Simulation summary

- interstitial H near the interface of SiO2 on Si(110), 5.2 Å into the amorphous SiO2 from interface 2, bonded to 1 O at charge +1, bonded to 1 Si at charge -1: hybrid DFT (HSE06) (remark: one site in one model; shallow levels aren't counted) stable charge state throughout the Si band gap 1 e